Computed values

La$_3$RhSn(001) surface (No. 62) / r2SCAN / work function φ: 2.47 eV
LiNbO3-type ZnTiO3 (R3c) / r2SCANh / computed smallest direct band-gap energy E$_g$,dir: 4.30 eV / mass per unit volume: 5.26 g/cc / decomposition energy (negative if stable): 35 meV/atom; vs experiment: ZnTiO3 (R-3): band gap 3.06 eV, density 5.12 g/cm³ (298 K)
La$_4$Te$_7$ (No. 117) / r2SCAN+rVV10 / E$_{form}$: -1.74 eV atom⁻¹
Nb$_8$Fe (No. 139) / r2SCAN / mass per unit volume: 8.53 g/cc / decomposition energy (negative if stable): 32 meV/atom / cohesive energy of the solid: 6.21 eV atom⁻¹ / Fermi-level density of states: 1.01 per eV per atom
Ho$_4$HfIr$_5$ (No. 123) / r2SCAN / plasma energy ħω_p (r2SCAN): 4.16 eV / r2SCAN resistivity of a square wire of width 8 nm at 300 K: 13.3 micro-ohm cm / Ziman resistivity ρ$_e$-ph at T = 77 K (r²SCAN): 2.04 micro-ohm cm / Drude relaxation time at 300 K (r2SCAN): 28.2 fs / temperature coefficient of the phonon-limited resistivity at 300 K: 0.346 % per K / maximum-to-minimum directional resistivity ratio from the r²SCAN functional: 2.03
Cr$_2$Sb$_2$O$_{11}$ (No. 155) / r2SCAN+U / E$_{form}$: -1.54 eV atom⁻¹
As4Se3 (Pnma) / r2SCAN / mass per unit volume: 4.08 g/cc / decomposition energy (negative if stable): 2 meV/atom / cohesive energy of the solid: 2.82 eV atom⁻¹
BeHgSi$_2$As$_4$ (No. 82) / Boltzmann equation in r2SCAN / coherence fraction κ$_C$/(κ$_P$ + κ$_C$) at 300 K from r2SCAN BTE calculations: 0.70 % / κ$_L$ anisotropy (max/min) at 300 K from the r²SCAN phonon BTE: 1.28 / smallest principal value of the lattice thermal conductivity tensor at 300 K from the Boltzmann transport equation with r²SCAN: 7.67 W/m·K / mean fractional phonon linewidth at T = 300 K from r²SCAN Boltzmann transport calculations: 0.77 % / isotropic average of the lattice thermal conductivity at 300 K at the r2SCAN level: 9.07 W/m·K
Sc3Ni2Al4 (P-6) / r2SCAN / compression modulus: 106 GPa
Ba$_2$OTe (No. 129) / HSE06 / computed band gap: 1.62 eV; vs experiment: optical gap 3.0 eV (approximate value)
KAlH$_2$ (No. 63) / r2SCAN / E$_{form}$: -0.25 eV atom⁻¹
ScInO$_3$ (No. 185), temperature: 300, mass of: In, mass: 69.7 / Boltzmann equation in r2SCAN, with In's mass set to 69.7 / κ$_l$,avg (300 K, BTE, r2SCAN, mass of one element modified): 2.69 W/m·K / lattice thermal conductivity along the most conductive direction at 300 K (BTE, r2SCAN, atomic mass of one element changed): 3.71 W/m·K / smallest principal component of the lattice thermal conductivity tensor at 300 K from the Boltzmann transport equation with r²SCAN and a modified mass for one element: 2.18 W/m·K / lattice thermal conductivity anisotropy κ$_{max}$/κ$_{min}$ at 300 K with one element's mass changed (BTE, r2SCAN): 1.70 / κ$_{lat}$ (avg., isotopically pure, 300 K, r2SCAN-BTE, mass of one element modified): 2.70 W/m·K / mean relative phonon linewidth at 300 K (BTE, r2SCAN, one element's mass changed): 5.00 %
Sc6CN2 (C2/m) / r2SCAN / electron–phonon coupling constant times mean square phonon energy in r2SCAN: 372 meV² / ω$_{log}$: 33.3 meV
α′-Ag$_3$In / r2SCAN / r2SCAN electron-phonon resistivity at 300 K in the lowest-resistivity direction: 5.74 micro-ohm cm
Mg$_2$Co$_5$B$_4$ (No. 55) / r2SCAN, at 300 K with vibrations / V(300 K) from r2SCAN with phonon contributions: 9.51 Å³ per atom
Ag2Ta4O11 (R-3c) / r2SCAN / highest principal lattice thermal conductivity (LTC) at 300 K from an r2SCAN phonon BTE calculation: 1.99 W/m·K
Li2Pt (P6/mmm), (11-20) surface / r2SCAN / work function φ: 3.08 eV
CuAl$_5$Se$_8$ (No. 216) / r2SCAN / computed smallest direct band-gap energy E$_g$,dir: 1.20 eV
Sc4Sb3Te (Pm-3m) / r2SCAN+rVV10 / mass per unit volume: 5.57 g/cc / decomposition energy (negative if stable): 12 meV/atom / cohesive energy of the solid: 4.67 eV atom⁻¹ / Fermi-level density of states: 0.27 per eV per atom
VFe$_{14}$Al(100) surface (No. 65) / r2SCAN / surface energy σ: 2.45 J m-2
Pd$_2$Zn(210) surface (No. 62) / r2SCAN / work function φ: 4.83 eV
Sc2RuAl3 (P63/mmc) / r2SCAN+rVV10, from the optical spectrum / Drude plasma frequency: 2.38 eV
SmAlO$_3$ (No. 62) / HSE06 (remark: 4f levels left out) / computed smallest direct band-gap energy E$_g$,dir: 6.11 eV / computed E$_g$ (with SOC): 6.06 eV
Ba2Pd3 (Cmce) / r2SCAN / volume per atom: 25.5 Å³ per atom